Q: What does r²SCAN give for a Ga atom (bonded to 4 O; 3.88 Å from the defect) at an O vacancy holding two H (charge 0; as two H on metals; the missing O was bonded to 2 In and 2 Zn; nearest metals In at 2.0 Å, Zn at 2.2 Å, In at 2.3 Å, Zn at 2.5 Å and Zn at 3.5 Å) in low-density a-InGaZnO4 (ρ = 5.53 g/cm³) (remark: not checked against measurements; a learned potential made the glass; with the core hole its sign may differ)?
A: The initial-state Ga 1s binding energy relative to the average for gallium in the defect-free film is 0.18 eV and the initial-state Ga 1s core-level binding energy shift relative to the same atom in the defect-free structure is 0.05 eV.